Simulation summary

FeGeSi [Ima2] | GGA-PBE | mean atomic volume: 13.3 Å³/atom